{"formula": "Te4S5", "sg": "P1, triclinic", "xc": "LDA", "shear modulus (Hill average) [GPa]": 16.51, "Young's modulus (Hill average) [GPa]": 42.01, "Poisson's ratio (Hill average)": 0.272}
{"formula": "Ta2W2CN3", "sg": "Imm2, orthorhombic", "xc": "PET-OMat-S (machine-learned potential)", "shear modulus (Hill average) [GPa]": 209.3, "Young's modulus (Hill average) [GPa]": 522.6, "Poisson's ratio (Hill average)": 0.248, "longitudinal speed of sound in a polycrystal [km/s]": 6.425, "transverse speed of sound in a polycrystal [km/s]": 3.717, "elastic Debye temperature [K]": 556.8}
{"formula": "antiperovskite Ca3PbO", "xc": "WC", "remark": "doubtful", "shear modulus (Hill average) [GPa]": 46.00, "Young's modulus (Hill average) [GPa]": 109.4, "elastic constant C11 [GPa]": 106.1, "elastic constant C12 [GPa]": 34.89, "elastic constant C44 [GPa]": 54.59, "Poisson's ratio (Hill average)": 0.189}
{"formula": "LaAsI6", "sg": "R3, rhombohedral", "xc": "PET-OMat-S+D3(BJ) (machine-learned potential)", "shear modulus (Hill average) [GPa]": 5.95, "Young's modulus (Hill average) [GPa]": 15.17, "highest zone-centre vibration of the computed cell [cm⁻¹]": 169.7, "energy of mixing from LaI3 and AsI3 in the R-3 structure [meV/atom]": 13.22, "Poisson's ratio (Hill average)": 0.274}
{"formula": "InGaBP3", "sg": "P3m1, trigonal", "xc": "PET-OMat-S (machine-learned potential)", "shear modulus (Hill average) [GPa]": 37.50, "Young's modulus (Hill average) [GPa]": 97.32, "elastic constant C11 [GPa]": 124.7, "elastic constant C12 [GPa]": 47.65, "elastic constant C13 [GPa]": 48.75, "elastic constant C33 [GPa]": 196.3}
{"formula": "Pt3Ni4", "sg": "C2/m, monoclinic", "xc": "PET-OMat-S (machine-learned potential)", "shear modulus (Hill average) [GPa]": 77.96, "Young's modulus (Hill average) [GPa]": 208.5, "Poisson's ratio (Hill average)": 0.337, "longitudinal speed of sound in a polycrystal [km/s]": 4.620, "transverse speed of sound in a polycrystal [km/s]": 2.290, "elastic Debye temperature [K]": 324.7}
{"formula": "ScYO3", "sg": "R32, rhombohedral", "xc": "PBEsol", "shear modulus (Hill average) [GPa]": 71.56, "Young's modulus (Hill average) [GPa]": 187.4, "elastic constant C11 [GPa]": 294.6, "elastic constant C12 [GPa]": 149.3, "elastic constant C13 [GPa]": 106.8, "elastic constant C33 [GPa]": 203.5}
{"formula": "CsKY2Cd2N4", "sg": "I-42m", "xc": "r2SCAN", "shear modulus (Hill average) [GPa]": 16.44, "Young's modulus (Hill average) [GPa]": 43.66, "highest zone-centre vibration of the computed cell [cm⁻¹]": 548.2, "energy of mixing from CsYCdN2 and KYCdN2 in the P-4m2 structure [meV/atom]": 6.569, "Poisson's ratio (Hill average)": 0.328}